Simulation summary

HfNb3O8 [Pmmm] by SevenNet-0 (machine-learned potential) → volume 12.4 Å3/atom
Se6TiZr2 [P-3m1], neutral H_{i} defect, 36-atom cell, from the pure elements by r2SCAN+D3(BJ)-ATM → formation energy 2.56 eV
beta-Ca3N2(10-10) surface, 5.3 Å film by DFT-HSE06 → E_vac − E_CBM 2.16 eV
AsCu2NiS4 [I-42m] by DFT-r2SCAN → density of states within about 0.4 eV of the Fermi energy 0.545 states/eV per atom
Pt5Ta4Zn(101) surface [P4/mmm], 8.3 Å film by DFT-r2SCAN → density of states within about 0.2 eV of the Fermi energy 0.622 states/eV per atom
Au5Ga2Ge2 [C2/m] by DFT-PBEsol → density of states within about 0.4 eV of the Fermi energy 0.349 states/eV per atom
C9Li5O10P [Cm], middle pair by r2SCAN+D3(BJ) → pairwise interaction energy ΔE_int (positive = repulsive) -1.391 eV
Cl6CsInPb [P312], Sn_{In} defect, 16.7% Sn by DFT-r2SCAN → calculated widest band gap in the vicinity of the Fermi level 1.778 eV, calculated energy gap between occupied and unoccupied states 0.516 eV
Cd2SnO4 [Pbam], Si substituting for O (5-fold site), 1 in 16 by DFT-PBEsol (remark: doubtful) → total spin moment ms of the cell 0.499 Bohr magnetons, maximum local spin moment 0.123 Bohr magnetons
Hf2O2TiZr [C2/m] by DFT-HSE06 (remark: doubtful: it includes the strain energy of another functional's geometry) → ΔEf -1.82 eV/atom
CoPt5(10-10) surface [P-62m], 12.3 Å film by DFT-PBEsol → density of states within about 0.2 eV of the Fermi energy 1.573 states/eV per atom, spin polarization ratio near the Fermi energy -23.91 %, maximum local spin moment 2.119 Bohr magnetons
AlGa2N2P [P3m1], Fe_{Ga} defect (next to 4 N), 1 in 8 by DFT-r2SCAN (remark: doubtful: the run may have ended in a false, metastable or unconverged electronic or spin state) → substitutional energy 1.08 eV
Ba2O6RuTi [I4/mmm], neutral O_{i} defect, 30-atom cell, from the pure elements by DFT-PBEsol → formation energy 2.20 eV
AgBaInP2(100) surface [C2/m], 12.9 Å film by DFT-r2SCAN → E_vac − E_CBM 3.12 eV
Al3As5B2(11-20) surface [R3m], 5.6 Å film by rev-vdW-DF2 → E_vac − E_VBM 4.36 eV
Pt2RhY [P4/mmm], neutral Y_{Pt} defect, 32-atom cell, from the pure elements by r2SCAN-L (remark: doubtful: it includes the strain energy of another functional's geometry) → formation energy 0.25 eV